First-principles data

Q: What does r2SCAN give for MnFeCo2Ga4 in C2/m?
A: The largest spin moment within a sphere is 3.38 μB.

Q: What does r2SCAN give for HfMoMn in Imma?
A: The largest spin moment within a sphere is 2.53 μB and the best other order less best altermagnet is -184 meV per magnetic atom.

Task: estimate the r²SCAN+rVV10 result for CeAcS3 in Pnma.
Answer: largest spin moment within a sphere 0.98 μB and best other order less best altermagnet -1.1 meV per magnetic atom

Task: estimate the r²SCAN+U+rVV10 result for In2CrF4 in P2/m.
Answer: largest spin moment within a sphere 3.16 μB

Task: estimate the r2SCAN result for Ti2Co2Pt in P4/mbm.
Answer: largest spin moment within a sphere 1.07 μB, mean spin splitting in the top 1 eV of filled states 0.050 eV, mean spin splitting in the bottom 1 eV of empty states 0.066 eV, largest spin polarisation of a current 51 % and best other order less best altermagnet 8.2 meV per magnetic atom

Q: What does r²SCAN+U give for Mn2V3W(PO4)6 in P1?
A: The largest spin moment within a sphere is 4.32 μB.

Task: estimate the r²SCAN+U result for KFe3(HAsO4)2(AsO4)2 in C2/c.
Answer: largest spin moment within a sphere 4.01 μB and best other order less best altermagnet -7.1 meV per magnetic atom

Q: What does r2SCAN give for Sc2NbCo2 in Immm?
A: The largest spin moment within a sphere is 0.56 μB.

Task: estimate the r2SCAN result for Sc8InAl2 in Immm.
Answer: largest spin moment within a sphere 0.51 μB

Q: What does r²SCAN+U give for FeTe3O7Br in P21/c?
A: The largest spin moment within a sphere is 3.84 μB and the best other order less best altermagnet is -15 meV per magnetic atom.

Q: What does r2SCAN give for ZrZnAl in Imma?
A: The largest spin moment within a sphere is 0.37 μB.

Q: What does r2SCAN give for MnPd6Pt2 in C2/m?
A: The largest spin moment within a sphere is 4.10 μB.

Q: What does r2SCAN give for Co6CuP4 in P-6m2?
A: The largest spin moment within a sphere is 0.57 μB.

Task: estimate the r2SCAN result for V3Co2Pt3 in Pmmm.
Answer: largest spin moment within a sphere 1.52 μB

Task: estimate the r²SCAN+rVV10 result for CrTe2 (chromium ditelluride) in P63/mmc.
Answer: largest spin moment within a sphere 2.80 μB

Task: estimate the r²SCAN+rVV10 result for NiCoMnSe3 in P21/m.
Answer: largest spin moment within a sphere 3.68 μB

Task: estimate the r2SCAN result for Fe2MoSi in P4/mmm.
Answer: largest spin moment within a sphere 2.26 μB

Q: What does r2SCAN give for La8Co3Pt in P1?
A: The largest spin moment within a sphere is 0.25 μB.

Task: estimate the r²SCAN+U result for Gd3UO4Cl4 in Pmm2.
Answer: largest spin moment within a sphere 6.85 μB

Q: What does r2SCAN give for Ti5Pt6Cu in Immm?
A: The largest spin moment within a sphere is 0.70 μB.

Q: What does r2SCAN give for La3Mn2Ge7 in Cmmm?
A: The largest spin moment within a sphere is 3.17 μB.

Q: What does r2SCAN give for UCo2P2 in P4/nmm?
A: The largest spin moment within a sphere is 1.91 μB.

Q: What does r2SCAN give for Sc4In3 in R-3?
A: The largest spin moment within a sphere is 0.70 μB.

Task: estimate the r2SCAN result for BaPt2O6 in P-31m.
Answer: largest spin moment within a sphere 0.31 μB